According to r²SCAN ΔSCF on r²SCAN+rVV10 geometries, an N atom (in C6H18N3Ti; bonded to 2 C and Ti; accepting an H bond from N; one of 2 alike) of the adsorbed product of the step N-Ti(NEtMe)3* + NH3 → N-Ti(NH2)(NEtMe)2* + HNEtMe (earlier: Ti(NEtMe)4 binds at N-H and loses NEtMe as HNEtMe) on TiN(111) with a complete NH monolayer at the would-be N positions (coverage 1.08 per nm²) (remark: its lab check passed, but had no case like this; an idealized termination; the product may have lower forms) has a ΔBE_initial(N 1s) vs. substrate peak of -0.56 eV.

At the r²SCAN ΔSCF on r²SCAN+rVV10 geometries level, an N atom (bonded to 2 C) of intact adsorbed pyridine on bare diamond(100), with symmetric dimers (2×1) (coverage 0.99 per nm²) (remark: not checked against measurements) shows an initial-state part of the N 1s shift (relative to N bonded to 2 C in gaseous pyridine) of 0.76 eV.

At the r²SCAN ΔSCF on r²SCAN+rVV10 geometries level, an N atom (in C4H12N2Sb; bonded to 2 C and Sb, and to Hf of the surface; one of 2 alike) of the adsorbed product of the step O-H* + Sb(NMe2)3 → O-Sb(NMe2)2* + HNMe2 on hydroxylated monoclinic HfO2(-111), with 2.3 terminal OH and 2.3 bridging OH per nm² (coverage 0.76 per nm²) (remark: not checked against measurements; the product may have lower forms) shows an initial-state part of the N 1s shift (relative to N bonded to 2 C and Sb in gaseous Sb(NMe2)3) of 1.68 eV.

At the r²SCAN ΔSCF on r²SCAN+rVV10 geometries level, an N atom (bonded to C and W) of intact adsorbed W(NtBu)2(NMe2)2 on pristine β-Si₃N₄(0001) (coverage 0.67 per nm²) (remark: not checked against measurements; the surface is metastable, as it has a lower form; partly dissociated, with a bond stretched by over 18%) shows an initial-state part of the N 1s shift (relative to N bonded to C and W in gaseous W(NtBu)2(NMe2)2) of 2.62 eV.

At the PBEsol ΔSCF on HSE06 geometries level, an N atom (bonded to 3 Ga at 1.85 Å; 2.1 Å from the defect's centre; 3.5 Å into the GaN from the interface at the N face (000-1) of GaN) at a Ga vacancy (charge -2; spin moment 1 μB; 4.2 Å into the GaN from the interface at the N face (000-1) of GaN) in a stack of GaN(0001)–Al₂O₃ interface structure (remark: atoms' shifts narrowly missed their lab check; one small model of the interface; the glass has partly ordered) shows an initial-state part of the defect-induced N 1s BE shift (same atom, with vs. without the defect) of -1.77 eV and a final-state contribution to the N 1s core-level shift relative to the same atom without the defect of -0.28 eV.

At the r²SCAN ΔSCF on r²SCAN+rVV10 geometries level, an N atom (in F2N; bonded to 2 F, and to Ge of the surface) of reacted NF3 (split into F2N (on Ge) and F (on Si)) on (OH + H)/Si₀.₅Ge₀.₅(100) (Si–OH and Ge–H on each dimer, alternate sides of the row) (coverage 0.82 per nm²) (remark: not checked against measurements; one random arrangement of the alloy; other products may be lower) shows an initial-state term of ΔE_B(N 1s) relative to N attached to 3 F in NF₃ gas of -4.16 eV.

According to r²SCAN ΔSCF, the complex formed by F in an interstitial position and Zn at the Ga position in wurtzite gallium nitride [P6₃mc, #186] (charge 0, atom: N with 1 F at 1.53 Å and 3 Ga at 1.94 to 2.00 Å, 1.5 Å from the defect) (remark: such values missed their lab check) has a N 1s BE shift due to initial-state effects, relative to the perfect lattice of 2.00 eV.